An unsupported Ø 1.34 nm nanowire with [100] axial orientation, made of Al<sub>3</sub>Os<sub>2</sub> in I4/mmm (32 atoms per unit cell, composition Al<sub>19</sub>Os<sub>13</sub>) was studied in PBEsol on rescaled r²SCAN geometries (remark: functionals differ widely on its moments; its moments gain little, and may vanish with more k-points), where its maximum atomic magnetic moment equals 0.00 μ_B.